DFT results

TiKOSe (Pmm2, orthorhombic) by SevenNet-0 (machine-learned potential) (remark: doubtful: it relaxed to a cell whose proportions differ from the given one's by over 8%; without LO-TO splitting) -> highest optical phonon frequency at Γ 440 cm-1